Simulation summary

| compound | symmetry | functional | result |
|---|---|---|---|
| KBBr4 | No. 31 | r2SCAN+rVV10 | volume 30 Å³/atom |
| Sr2Pd2ZnAl | No. 72 | DFT (r2SCAN) | permittivity at 633 nm (ε1) -10; permittivity at 633 nm (ε2) 13 |
| Sr6Y2Ga4O15 | No. 5 | DFT (r2SCAN) | elastic constant (C46) 4.6 GPa |
| BaNiGa3 | No. 63 | DFT (r2SCAN) | resistivity times mean free path along worst axis 21.7 ×10⁻¹⁶ Ω m² |
| ZrFePt6 | No. 123 | DFT (r2SCAN) | sizes of spin moments (with spin-orbit coupling, Fe) 3.64 μB |
| La4NiSe3 | P2/c | r2SCAN+rVV10 | field gradient Vzz (Ni) 11.3 ×10²¹ V/m²; field gradient's asymmetry (Ni) 0.01; quadrupole coupling size (Ni) 44.1 MHz; highest NQR line (Ni) 22.1 MHz |
| NiVO4 | No. 74 | r2SCAN+U | bulk over shear modulus 1.81; longitudinal sound speed 7.35 km/s; transverse sound speed 4.14 km/s; mean sound speed 4.61 km/s; Debye temperature 639 K; minimum lattice thermal conductivity 1.9 W/(m K) |
| HfTaV4 | No. 216 | DFT (r2SCAN) | states at the Fermi level per eV per atom of its element (Hf 5d) 1.08; states at the Fermi level per eV per atom of its element (Ta 5d) 0.86; states at the Fermi level per eV per atom of its element (V 3d) 1.40 |
| Ni2HfGeO6 | R3 | r2SCAN+U shifted to the HSE06 gap | refractive index at 589 nm (across c) 2.06; refractive index at 589 nm (along c) 2.04 |
| (C2H6OS)(CHBr3) | No. 9 | r2SCAN+rVV10 | elastic constant (C44) 6.2 GPa; elastic constant (C55) 7.6 GPa; elastic constant (C66) 5.6 GPa; elastic constant (C15) -0.4 GPa; elastic constant (C25) 2.7 GPa; elastic constant (C35) 1.1 GPa |
| CsTlCoCl6 | No. 5 | r2SCAN+U+rVV10 | electron effective mass 2.40 m_e |
| HfV4Mn5 | No. 123 | DFT (r2SCAN) | mean Bader basin volume (Hf) 16.7 Å³; mean Bader basin volume (V) 12.0 Å³; mean Bader basin volume (Mn) 15.6 Å³ |
| C15H9ClO | No. 4 | r2SCAN+rVV10 | shear modulus 5.0 GPa; Young's modulus 13.2 GPa; Poisson ratio 0.33; density 1.52 g/cm³; hydrostatic bulk modulus 12.1 GPa; universal anisotropy index 3.0 |
| AgSnSb | No. 216 | r2SCAN+rVV10 | bulk modulus 64 GPa |
| CaHfNi2Al4 | No. 38 | DFT (r2SCAN) | unscreened plasma energy of free electrons 3.57 eV; least unscreened plasma energy over polarisations 2.52 eV; lowest plasmon 15.26 eV; sunlight absorbed by an opaque piece 43 %; daylight through a 10 nm film 21 %; width of hyperbolic range 0.00 eV |
| PuTeBr | No. 63 | r2SCAN+rVV10 | hole density of states mass 1.9 m_e; effective density of valence states at 300 K 6.4e+19 per cm³; distance to the next valence band of its spin 0.01 eV |